First-principles data

[LDA] SiGe2N4 in P1, no. 1, substitutional In impurity at the Ge site (site 6 of 8), 1 in 8: total spin magnetic moment of the cell = 0.996 μ_B, largest local magnetic moment (spin contribution) = 0.190 μ_B
[LDA] diamond cubic Si in Fd-3m, neutral Si vacancy, 54-atom cell (remark: doubtful): total spin magnetic moment of the cell = 0.223 μ_B, largest local magnetic moment (spin contribution) = 0.030 μ_B
[r2SCAN] M'-TaYO4 in P2/c, no. 13, substitutional As impurity at the O site (3-fold site), 1 in 16: total spin magnetic moment of the cell = 1 μ_B, largest local magnetic moment (spin contribution) = 0.327 μ_B
[LDA] InAl3O6 in R3, Cd substituting for Al (site 2 of 3), 1 in 12 (remark: doubtful: a missing or small moment may come from starting with too little spin, or none): total spin magnetic moment of the cell = 0.000 μ_B, largest local magnetic moment (spin contribution) = 0.000 μ_B
[WC] SnZnCdO4 in Pmma, no. 51, neutral missing Sn atom, 28-atom cell (remark: doubtful: the moment doesn't fit the electron count, so bands are partly filled on this k-mesh): total spin magnetic moment of the cell = 3.75 μ_B, largest local magnetic moment (spin contribution) = 0.803 μ_B
[PBEsol] ordered Cr2S1.5Se1.5 in R3, no. 146, neutral missing Cr atom (site 1 of 4), 30-atom cell (remark: doubtful: the moment doesn't fit the electron count, so bands are partly filled on this k-mesh): total spin magnetic moment of the cell = 1.701 μ_B, largest local magnetic moment (spin contribution) = 2.593 μ_B
[rev-vdW-DF2] wurtzite InP, substitutional Pb impurity at the In site, 1 in 18 (remark: doubtful): total spin magnetic moment of the cell = 0.246 μ_B, largest local magnetic moment (spin contribution) = 0.026 μ_B
[revPBE+D3(BJ)] InGa2Al3As6 in Pm, neutral As vacancy (site 3 of 6), 24-atom cell (remark: doubtful: the moment doesn't fit the electron count, so bands are partly filled on this k-mesh): total spin magnetic moment of the cell = 0.532 μ_B, largest local magnetic moment (spin contribution) = 0.043 μ_B